Cs2NiGeBr6 (#164) / r2SCAN meta-GGA / density: 4.36 g/cm³ / energy above competing phases: 26 meV/atom / cohesive energy: 3.02 eV/atom
B8O11Cl2 (Cmc21) / r2SCAN+rVV10 / density: 2.99 g/cm³ / energy above competing phases: 27 meV/atom / cohesive energy: 6.39 eV/atom
Ba4InSbTe4 (#156) / r2SCAN+rVV10 / density: 5.18 g/cm³ / cohesive energy: 4.07 eV/atom
Cs2SiAs2 (#72) / r2SCAN meta-GGA / density: 4.08 g/cm³ / energy above competing phases: -111 meV/atom / cohesive energy: 2.96 eV/atom
Au2CdIn2Bi (#160) / r2SCAN meta-GGA / density: 10.50 g/cm³ / energy above competing phases: 44 meV/atom / cohesive energy: 2.68 eV/atom / states at Fermi level: 0.417 per eV per atom
sulvanite Cu3VS4 (#215) / r2SCAN meta-GGA / density: 3.95 g/cm³ / energy above competing phases: -124 meV/atom / cohesive energy: 4.24 eV/atom [measured: density = 4 g/cm³ (sulvanite, specific gravity, natural mineral)]
ZrFe4P2 (#136) / r2SCAN+rVV10 / density: 7.03 g/cm³ / cohesive energy: 5.32 eV/atom / states at Fermi level: 0.56 per eV per atom
CaMn3C4 (#215) / r2SCAN meta-GGA / density: 4.15 g/cm³ / cohesive energy: 4.77 eV/atom / states at Fermi level: 0.139 per eV per atom
HgB2O3 (#2) / r2SCAN+rVV10 / density: 5.66 g/cm³ / cohesive energy: 5.72 eV/atom / states at Fermi level: 0.104 per eV per atom
SrPd2AuAl2 (Cmmm) / r2SCAN meta-GGA / density: 7.97 g/cm³ / states at Fermi level: 0.433 per eV per atom
TlBr (#148) / r2SCAN+rVV10 / density: 6.87 g/cm³ / energy above competing phases: 42 meV/atom / cohesive energy: 2.83 eV/atom [measured: TlBr (Pm-3m): cohesive energy = 2.4 eV per atom; TlBr (cubic, Pm-3m): density = 7.4529 g/cm³ (single crystal, 298 K)]
LuOCl (#186) / r2SCAN+rVV10 / density: 6.93 g/cm³ / energy above competing phases: -106 meV/atom / cohesive energy: 6.37 eV/atom